Simulation summary

orthorhombic TiWAl4 in Amm2 | PET-OMAD-S (machine-learned potential) | shear modulus (Hill average) 76.15 GPa | Young's modulus (Hill average) 189.4 GPa